Simulation summary

Compound	Symmetry	Case	measured	Functional	Remark	Result
Mg$_2$Rh	Cmcm	neutral point defect N$_{i}$, supercell size: 36 atoms	-	PBEsol	-	density of electronic states g(E) within roughly 0.4 eV on either side of the Fermi level 0.304 states/eV per atom
Al$_3$CoNi$_2$Ru$_2$	R3m	-	-	r²SCAN	-	lattice constant a 4.122 Å; unit-cell edge length c 20.21 Å; density 7.694 g/cm³; average distance from each atom to its closest neighbor 2.515 Å; shortest interatomic distance d$_{min}$ 2.498 Å
orthorhombic lanthanum orthotantalate	-	point defect C$_{O}$ (site 3 of 4), sublattice concentration 1/16	-	r²SCANh	doubtful	theoretical largest energy gap near the Fermi level 1.909 eV
Sc$_5$Se$_4$	I4/m	point defect Te$_{Se}$, sublattice concentration 1/12	-	PET-OMAD-S (machine-learned potential)	-	substitution energy 0.91 eV
Bi3InSb2Te9	-	neutral Te vacancy (site 2 of 9) in a sheet, 30-atom cell, from the pure elements	-	LDA	doubtful: it includes the strain energy of another functional's geometry	ΔE$_f$ 1.48 eV
Cs$_2$F$_5$MoO	-	film with its surfaces parallel to the (100) planes, ≈10-Å-thick layer, film plane {110} in the underlying cubic frame, outermost F exchanged for Cl	-	HSE06	-	ionization energy 6.60 eV
As$_5$PY$_6$	C2/m	point defect Sr$_{Y}$ (site 1 of 2), sublattice concentration 1/18	-	BLYP	doubtful: it includes the strain energy of another functional's geometry	substitution energy 1.32 eV
AgIrO$_6$Pt$_2$	R3	-	-	SevenNet-0 (machine-learned potential)	-	Hill-averaged shear modulus G$_H$ 27.03 GPa; modulus of elasticity (Hill average) 75.63 GPa; stiffness matrix element C11 186.3 GPa; stiffness matrix element C12 139.8 GPa; stiffness matrix element C13 96.21 GPa; stiffness matrix element C33 131.4 GPa
karrooite (magnesium dititanate)	-	point defect Te$_{Mg}$, sublattice concentration 1/6	undoped MgTi2O5 (Cmcm): band gap = 3.6 eV (298 K)	HSE06	-	theoretical largest energy gap near the Fermi level 2.658 eV; theoretical HOMO-LUMO gap 0.231 eV; M$_{tot}$ per cell 2 Bohr magnetons; largest atomic spin magnetic moment 0.349 Bohr magnetons
Al2B4N5As	R3	-	-	PBEsol	-	theoretical largest energy gap near the Fermi level 3.130 eV; theoretical HOMO-LUMO gap 3.130 eV
AuSb$_2$Sn	I$\bar{4}$2d	neutral point defect O$_{i}$, 32 atoms per supercell, pure elements as reference	-	mBEEF	doubtful: it includes the strain energy of another functional's geometry	ΔE$_f$ -1.62 eV
AgAu$_3$CaP$_2$	Amm2	-	-	HSE06	doubtful: it includes the strain energy of another functional's geometry	ΔE$_{mix}$ vs. P42/mnm CaAg$_4$P$_2$ and P42/mnm CaAu$_4$P$_2$ -14.65 meV per atom